compound; space group; system; functional; remark; result; observed
InGaZnO4; P2/m; Sn on Ga's site next to Zn on Ga's site, with its cations ordered, in its lowest form at each charge; DD-r2SCAN; not checked against measurements; "transition level ε(+/0) measured from the VBM 0.77 eV; shift per unit pressure of the (+1/0) defect level measured from the valence band edge, ET − EV -22 meV/GPa; shift per unit pressure of the (+1/0) trap depth measured from the conduction band edge, EC − ET 45 meV/GPa"; -
ScAl7N8; Cm; interstitial Fe, an ordered alloy; r2SCAN with HSE06 band edges; "a lower state may be missing; less sure for a partly filled d or f shell; an unsure finite-size correction; the host's gap may be too narrow"; "transition level ε(3+/2+) measured from the VBM 0.96 eV; transition level ε(3+/2+) measured down from the CBM 4.38 eV"; -
N2 substituting for Se in freestanding monolayer 2H-WSe2; -; -; r2SCAN+rVV10+SOC; "the same atoms are lower as another defect; such values missed their lab check"; "transition level ε(+/0) measured from the VBM -0.18 eV; transition level ε(+/0) measured down from the CBM 1.59 eV; (+1/0) charge transition level relative to the vacuum level -5.27 eV; transition level ε(0/-) measured from the VBM 1.57 eV; transition level ε(0/-) measured down from the CBM -0.16 eV; (0/-1) charge transition level relative to the vacuum level -3.52 eV"; -
monolayer puckered SnSe (free-standing) containing In_Sn; -; -; r2SCAN+rVV10+SOC; "one charge is never the lowest in HSE06 (negative U); such values missed their lab check"; "transition level ε(+/0) measured from the VBM 0.46 eV; transition level ε(+/0) measured down from the CBM 0.84 eV; (+1/0) charge transition level relative to the vacuum level -4.18 eV; transition level ε(0/-) measured from the VBM 0.52 eV; transition level ε(0/-) measured down from the CBM 0.78 eV; (0/-1) charge transition level relative to the vacuum level -4.13 eV"; -
ZnTe; -; Ti interstitial (Ti_i); DD-RSH-CAM; "a lower state may be missing; spin-orbit coupling matters here, and is left out; less sure for a partly filled d or f shell; this method missed its lab check"; "transition level ε(2+/+) measured from the VBM 1.28 eV; transition level ε(2+/+) measured down from the CBM 1.52 eV"; -
GaN; -; substitutional Mg on the Ga site (MgGa), energetically preferred configuration in each charge state; r2SCAN; not checked against measurements; "transition level ε(0/-) measured from the VBM 0.17 eV; shift per unit pressure of the (0/-1) defect level measured from the valence band edge, ET − EV 1 meV/GPa; shift per unit pressure of the (0/-1) trap depth measured from the conduction band edge, EC − ET 34 meV/GPa"; GaN (wurtzite, P63mc): defect level above the valence band = 0.17 eV (for Mg, acceptor)
monoclinic ZrO2; P21/c; substitutional Re on the Zr site (ReZr), μ_tot(q = -2) = 1 μB, μ_tot(q = -3) = 0 μB; DD-r2SCAN; "one charge is never the lowest (negative U); the spin is unsure"; "transition level ε(2-/3-) measured from the VBM 5.26 eV; transition level ε(2-/3-) measured down from the CBM 0.75 eV"; -
ferroelectric orthorhombic HfO2; -; Pd interstitial (Pd_i); DD-RSH-CAM; "a lower state may be missing; less sure for a partly filled d or f shell; this method missed its lab check"; "transition level ε(4+/2+) measured from the VBM 1.69 eV; transition level ε(4+/2+) measured down from the CBM 5.41 eV; transition level ε(2+/+) measured from the VBM 3.02 eV; transition level ε(2+/+) measured down from the CBM 4.08 eV; transition level ε(+/0) measured from the VBM 3.79 eV; transition level ε(+/0) measured down from the CBM 3.31 eV"; -
β-Si3N4; P63/m; vacancy of Si, in its lowest form at each charge; DD-r2SCAN; not checked against measurements; "transition level ε(-/2-) measured from the VBM 2.30 eV; shift per unit pressure of the (-1/-2) defect level measured from the valence band edge, ET − EV 1 meV/GPa; shift per unit pressure of the (-1/-2) trap depth measured from the conduction band edge, EC − ET 13 meV/GPa"; -
2H-WS2; P63/mmc; Y on W's site; G₀W₀@r2SCAN + r2SCAN+rVV10 relaxation energies; "a charge may not be stable; less sure for a partly filled d or f shell; a doubtful quasiparticle; not converged with the cell's size; not checked against measurements"; transition level ε(2-/3-) measured from the VBM 1.63 eV; -
hafnon (HfSiO4); -; substitutional Mo on the Hf site (MoHf); DD-RSH-CAM; less sure for a partly filled d or f shell; "transition level ε(2+/+) measured from the VBM 2.21 eV; transition level ε(2+/+) measured down from the CBM 6.65 eV; transition level ε(+/0) measured from the VBM 3.59 eV; transition level ε(+/0) measured down from the CBM 5.28 eV; transition level ε(0/-) measured from the VBM 5.04 eV; transition level ε(0/-) measured down from the CBM 3.82 eV"; -
4H-SiC; -; substitutional vanadium on the Si site, Wyckoff 2a site, 4-fold coordinated by C, mean neighbour distance 1.88 Å; G₀W₀@r2SCAN + r2SCAN relaxation energies; "less sure for a partly filled d or f shell; the host's gap may be too narrow; not converged with the cell's size; not checked against measurements"; transition level ε(+/0) measured from the VBM 1.53 eV; -
cubic BAs; F-43m; H interstitial (H_i); r2SCAN with HSE06 band edges; not checked against measurements; "transition level ε(+/0) measured from the VBM 0.67 eV; transition level ε(+/0) measured down from the CBM 1.16 eV; transition level ε(0/-) measured from the VBM 1.06 eV; transition level ε(0/-) measured down from the CBM 0.77 eV"; -
an adatom of Cu on free-standing monolayer InSe; -; -; r2SCAN+rVV10; "the same atoms are lower as another defect; such values missed their lab check"; "transition level ε(+/0) measured from the VBM 1.58 eV; transition level ε(+/0) measured down from the CBM 0.49 eV; (+1/0) charge transition level relative to the vacuum level -4.69 eV; transition level ε(0/-) measured from the VBM 1.77 eV; transition level ε(0/-) measured down from the CBM 0.30 eV; (0/-1) charge transition level relative to the vacuum level -4.50 eV"; -
interstitial Al in amorphous MgAl2O4; -; lowest-energy site per supercell, averaged over supercells; HSE06 on r2SCAN geometries; "not checked against measurements; a learned potential made the glass; an electronic state is unsure"; transition level ε(+/0) measured from the VBM 5.03 eV; -
HfZrO4; P21; substitutional In on the Zr site (InZr), atomically ordered alloy; r2SCAN with HSE06 band edges + a polaron self-interaction correction; "the carriers may be the host's own; a charge may not be stable; the host's gap may be too narrow; the carriers probably lie mostly on the host's atoms; this method missed its lab check"; "transition level ε(+/0) measured from the VBM 0.71 eV; transition level ε(+/0) measured down from the CBM 4.99 eV"; -
hexagonal La2O3; P-3m1; substitutional Ti on the La site (TiLa), energetically preferred configuration in each charge state; HSE06; not checked against measurements; "transition level ε(2+/+) measured from the VBM 0.57 eV; shift per unit pressure of the (+2/+1) defect level measured from the valence band edge, ET − EV -14 meV/GPa; shift per unit pressure of the (+2/+1) trap depth measured from the conduction band edge, EC − ET 19 meV/GPa"; -
2H-MoSe2; -; substitutional As on the Mo site (AsMo); G₀W₀@r2SCAN + r2SCAN+rVV10 relaxation energies; "not converged with the cell's size; a charge may not be stable; not checked against measurements"; transition level ε(+/0) measured from the VBM 0.03 eV; -
Si2ON2; Cmc21; interstitial Mo; DD-RSH-CAM; "a lower state may be missing; less sure for a partly filled d or f shell; the host's gap may be too wide; this method missed its lab check"; "transition level ε(3+/2+) measured from the VBM 1.54 eV; transition level ε(3+/2+) measured down from the CBM 6.57 eV; transition level ε(2+/+) measured from the VBM 3.52 eV; transition level ε(2+/+) measured down from the CBM 4.59 eV; transition level ε(+/-) measured from the VBM 5.65 eV; transition level ε(+/-) measured down from the CBM 2.46 eV"; -
AlN; -; substitutional Na on the Al site (NaAl); r2SCAN with HSE06 band edges + a polaron self-interaction correction; the host's gap may be too narrow; "transition level ε(-/2-) measured from the VBM 2.26 eV; transition level ε(-/2-) measured down from the CBM 3.34 eV"; -
ferroelectric LiNbO3; R3c; substitutional N on the O site (NO); DD-RSH-CAM; "an unsure finite-size correction; this method missed its lab check"; "transition level ε(5+/4+) measured from the VBM 2.64 eV; transition level ε(5+/4+) measured down from the CBM 3.66 eV"; -
Si; -; Ga at a substitutional site complexed with Pt at a substitutional site (GaSi–PtSi), μ_tot(q = +1) = 0 μB, μ_tot(q = 0) = 1 μB; HISS; this method missed its lab check; "transition level ε(+/0) measured from the VBM 0.53 eV; transition level ε(+/0) measured down from the CBM 0.89 eV"; -
InP; -; substitutional Ca on the In site (CaIn); DD-RSH-CAM; "may be too deep; this method missed its lab check"; "transition level ε(0/-) measured from the VBM 0.23 eV; transition level ε(0/-) measured down from the CBM 1.23 eV"; -
β-Ga2O3; -; substitutional N on the O site complexed with substitutional Ti on the Ga site (NO–TiGa), energetically preferred configuration in each charge state; DD-r2SCAN; "the pair may not be bound; not checked against measurements"; "transition level ε(+/0) measured from the VBM 2.56 eV; shift per unit pressure of the (+1/0) defect level measured from the valence band edge, ET − EV -6 meV/GPa; shift per unit pressure of the (+1/0) trap depth measured from the conduction band edge, EC − ET 51 meV/GPa"; -
zircon-type ZrSiO4; -; W interstitial (W_i); DD-RSH-CAM; "a lower state may be missing; spin-orbit coupling matters here, and is left out; less sure for a partly filled d or f shell; this method missed its lab check"; "transition level ε(5+/3+) measured from the VBM 3.60 eV; transition level ε(5+/3+) measured down from the CBM 4.37 eV; transition level ε(3+/2+) measured from the VBM 4.28 eV; transition level ε(3+/2+) measured down from the CBM 3.70 eV; transition level ε(2+/+) measured from the VBM 5.35 eV; transition level ε(2+/+) measured down from the CBM 2.62 eV"; -
GaAs; -; substitutional Rh on the Ga site (RhGa); DD-RSH-CAM; "spin-orbit coupling matters here, and is left out; less sure for a partly filled d or f shell"; "transition level ε(+/0) measured from the VBM 0.40 eV; transition level ε(+/0) measured down from the CBM 1.18 eV; transition level ε(0/-) measured from the VBM 0.82 eV; transition level ε(0/-) measured down from the CBM 0.75 eV"; -
α-Al2O3; -; Ir interstitial (Ir_i), μ_tot(q = +2) = 1 μB, μ_tot(q = +1) = 0 μB; HSE06; -; "transition level ε(2+/+) measured from the VBM 4.55 eV; transition level ε(2+/+) measured down from the CBM 3.56 eV"; -
interstitial O in non-crystalline In-Zn oxide of metal ratio In:Zn = 2:1; -; at a site where it rests at charge 0 as a peroxide ion, with O bonded to In at 2.26 Å, In at 2.31 Å, In at 2.34 Å, and O bonded to In at 2.22 Å, In at 2.33 Å, Zn at 2.47 Å; r2SCAN; "a learned potential made the glass; not checked against measurements, and a related check on crystals missed; one site in one model"; transition level ε(0/2-) measured from the VBM 0.46 eV; -
Si_ad on free-standing ML 2H-MoTe2; -; -; rev-vdW-DF2; "the same atoms are lower as another defect; such values missed their lab check"; "transition level ε(2+/+) measured from the VBM 0.04 eV; transition level ε(2+/+) measured down from the CBM 1.07 eV; (+2/+1) charge transition level relative to the vacuum level -5.04 eV; transition level ε(+/0) measured from the VBM 0.59 eV; transition level ε(+/0) measured down from the CBM 0.52 eV; (+1/0) charge transition level relative to the vacuum level -4.49 eV"; -
Ti on Mo's site beside O on S's site in free-standing monolayer 2H-MoS2; -; -; r2SCAN+rVV10+SOC; such values missed their lab check; "transition level ε(-/2-) measured from the VBM 1.77 eV; transition level ε(-/2-) measured down from the CBM -0.04 eV; (-1/-2) charge transition level relative to the vacuum level -4.35 eV"; -
V_Zr defect in a suspended 1T-ZrSe2 monolayer; -; -; dielectric-dependent range-separated hybrid r2SCAN; such values missed their lab check; "transition level ε(2+/0) measured from the VBM 0.21 eV; transition level ε(2+/0) measured down from the CBM 1.62 eV; (+2/0) charge transition level relative to the vacuum level -6.29 eV; transition level ε(0/2-) measured from the VBM 1.20 eV; transition level ε(0/2-) measured down from the CBM 0.62 eV; (0/-2) charge transition level relative to the vacuum level -5.29 eV"; -
adjacent Sn_B + H_ads pair in freestanding 1L h-BN; -; -; r2SCAN+rVV10; such values missed their lab check; "transition level ε(0/-) measured from the VBM 4.31 eV; (0/-1) charge transition level relative to the vacuum level -1.73 eV"; -